Crystal	Symmetry	Functional	Remark	Result	measured
Os₂VLu	Pm3̄m, cubic	r²SCAN	-	net moment 0.0 μB/atom	-
Zr₂Cs₅I₂F₁₁	I4/mmm, tetragonal	r²SCAN	-	density 3.79 g/cm³; energy above competing phases 53 meV/atom; cohesive energy 4.66 eV/atom	-
RuRhS₃	R32, rhombohedral	PBE	-	volume 16 Å³/atom	-
copper hydroxide fluoride (Cu(OH)F)	P2₁2₁2₁, orthorhombic	HSE06	-	theoretical band gap 4.2 eV	-
PaRa₂TlO₆	R3̄, rhombohedral	PBEsol, harmonic	-	lowest optical phonon at Γ (negative if imaginary) by PBEsol -17 cm⁻¹; highest phonon at Γ without the LO shift by PBEsol 684 cm⁻¹; lowest phonon among the waves that double the cell (negative if imaginary) by PBEsol 39 cm⁻¹; top of the phonon spectrum by PBEsol 684 cm⁻¹	-
WMn₄N₅	P2₁, monoclinic	r²SCAN	-	energy of formation -0.6 eV/atom	-
Ti2Nb7V	P4mm	PBE	-	net moment 0.0 μB/atom	-
TlSbO3	I213	HSE06	-	theoretical band gap 3.3 eV	-
Ba₂AgLiO₄	P4/mmm, tetragonal	r2SCAN+rVV10	-	theoretical band gap 0.9 eV	-
phosphane (PH₃)	R3m, rhombohedral	r2SCAN+D4	-	volume 16 Å³/atom	-
CsKZrF6	P3m1	HSE06	-	theoretical least direct gap 9.17 eV	-
molybdenum trichloride (MoCl₃)	C2/m, monoclinic	HSE06	-	largest atomic moment 2.05 μB; magnetisation 0.00 T	-
Mn₂IBr₂F	Cm, monoclinic	r2SCAN+rVV10	-	largest atomic moment 4.44 μB; magnetisation 0.00 T; lead of parallel spins over the best other order -18 meV per magnetic atom	-
AuCoF₆	I4/m, tetragonal	r2SCAN+U	-	density 4.71 g/cm³	-
Pt₂NiSrSi₂	Cmmm, orthorhombic	r²SCAN	-	density 9.98 g/cm³; cohesive energy 5.33 eV/atom; states at Fermi level 0.54 per eV per atom	-
copper(II) ferrite (CuFe₂O₄)	R3m, rhombohedral	r²SCAN	the magnetic order is undecided	net moment 0.0 μB/atom	CuFe2O4 (spinel, Fd-3m): saturation moment per atom 0.186 μB (from saturation magnetisation)
SnRhSrF	P4/nmm, tetragonal	r²SCAN	-	energy of formation -2.0 eV/atom	-
Sn₂Au₃Na	C2/c, monoclinic	r²SCAN	-	energy of formation -0.1 eV/atom	-
GaNiLiF₆	P4₂nm, tetragonal	r²SCAN	-	density 4.37 g/cm³; energy above competing phases -11 meV/atom; cohesive energy 4.37 eV/atom	-
rubidium hexafluoroplumbate (Rb₂PbF₆)	Cmcm, orthorhombic	DD-r2SCANH with spin-orbit coupling	-	theoretical band gap 7.2 eV	-
cesium trifluoride (CsF₃)	Pnnm, orthorhombic	r²SCAN	-	energy of formation -1.6 eV/atom	-
Bi₄O₅Te	C2/m, monoclinic	HSE06	-	theoretical least direct gap 2.26 eV	-
GaZn₂CuSe₄	P222₁, orthorhombic	r2SCANh	-	theoretical band gap 1.5 eV	-
Lu2CuPS2	C2/m	r²SCAN	-	energy of formation -1.7 eV/atom	-
FeNaGeF₇	Imma, orthorhombic	r²SCAN	-	density 3.30 g/cm³; energy above competing phases 23 meV/atom; cohesive energy 4.26 eV/atom	-
Al₄Cd₂Nb₃Zr₅	Pmm2, orthorhombic	r²SCAN	-	energy of formation -0.3 eV/atom	-
ReLi₂O₃	C2/c, monoclinic	r2SCAN linear response	-	magnon bandwidth by linear response 488 meV; Curie-Weiss temperature by linear response -1626 K; magnon speed by linear response 199.2 km/s	-
CsYCd2Te4	P3m1	r²SCAN	-	energy of formation -1.1 eV/atom	-
MgSnN2	I41/amd	r²SCAN	-	volume 11 Å³/atom	-
GaInO₃	P6₃/mmc, hexagonal	PBE	-	bulk modulus 169 GPa	-
Be₄CaO₅	C2, monoclinic	r2SCANh	-	volume 9 Å³/atom	-
InAu₆Y	Pmm2, orthorhombic	PBE	-	shear modulus 17.6 GPa; Young's modulus 50 GPa	-